isolated La⁰–Lu⁰ atom pair, lowest electronic state found, relative to the separate atoms by scalar-relativistic ωB97M-V (remark: not checked against measurements) -> interaction energy (1.5 Å apart) 36.10 eV, interaction energy (1.6 Å apart) 24.06 eV, interaction energy (1.8 Å apart) 10.41 eV, interaction energy (2 Å apart) 3.553 eV, interaction energy (2.2 Å apart) 0.517 eV, interaction energy (2.4 Å apart) -0.708 eV
isolated N⁰–Ta⁰ atom pair, lowest electronic state found, relative to the separate atoms by scalar-relativistic ωB97M-V (remark: not checked against measurements; lacks spin-orbit coupling, which matters here) -> interaction energy (1.4 Å apart) -2.871 eV, interaction energy (1.5 Å apart) -5.140 eV
isolated K⁰–Tl⁰ atom pair, lowest electronic state found, relative to the separate atoms by scalar-relativistic CCSD(T) (remark: not checked against measurements; lacks spin-orbit coupling, which matters here) -> interaction energy (1.6 Å apart) 20.19 eV, interaction energy (1.8 Å apart) 10.40 eV, interaction energy (2 Å apart) 5.391 eV, interaction energy (2.2 Å apart) 2.746 eV, interaction energy (2.4 Å apart) 1.348 eV, interaction energy (2.6 Å apart) 0.636 eV
isolated Fe⁰–I⁰ atom pair, lowest electronic state found, relative to the separate atoms by scalar-relativistic MP2 (remark: not checked against measurements) -> interaction energy (0.5 Å apart) 2103.3 eV, interaction energy (0.6 Å apart) 1130.2 eV, interaction energy (0.7 Å apart) 660.0 eV, interaction energy (0.8 Å apart) 409.5 eV, interaction energy (0.9 Å apart) 261.6 eV, interaction energy (1 Å apart) 165.6 eV
isolated Cd⁰–W⁰ atom pair, lowest electronic state found, relative to the separate atoms by scalar-relativistic MP2 (remark: not checked against measurements; lacks spin-orbit coupling, which matters here) -> interaction energy (1.1 Å apart) 166.8 eV, interaction energy (1.2 Å apart) 108.3 eV, interaction energy (1.3 Å apart) 71.39 eV, interaction energy (1.4 Å apart) 47.65 eV, interaction energy (1.5 Å apart) 32.31 eV, interaction energy (1.6 Å apart) 22.03 eV
an isolated pair of neutral Ir and Pb atoms, lowest electronic state found, relative to the separate atoms by scalar-relativistic Hartree-Fock (remark: not checked against measurements) -> interaction energy (0.45 Å apart) 8229.0 eV, interaction energy (0.5 Å apart) 5711.9 eV, interaction energy (0.6 Å apart) 2987.2 eV, interaction energy (0.7 Å apart) 1681.9 eV, interaction energy (0.8 Å apart) 989.3 eV, interaction energy (0.9 Å apart) 603.1 eV
isolated Ne⁰–K⁰ atom pair, lowest electronic state found, relative to the separate atoms by scalar-relativistic r2SCAN (remark: not checked against measurements) -> interaction energy (1.5 Å apart) 8.260 eV, interaction energy (1.6 Å apart) 5.538 eV, interaction energy (1.8 Å apart) 2.437 eV, interaction energy (2 Å apart) 1.059 eV, interaction energy (2.2 Å apart) 0.465 eV, interaction energy (2.4 Å apart) 0.215 eV
isolated Be⁰–Tl⁰ atom pair, lowest electronic state found, relative to the separate atoms by scalar-relativistic CCSD(T) (remark: not checked against measurements) -> interaction energy (0.3 Å apart) 2128.2 eV, interaction energy (0.35 Å apart) 1458.1 eV, interaction energy (0.4 Å apart) 1025.8 eV, interaction energy (0.45 Å apart) 742.2 eV, interaction energy (0.5 Å apart) 551.8 eV, interaction energy (0.6 Å apart) 325.5 eV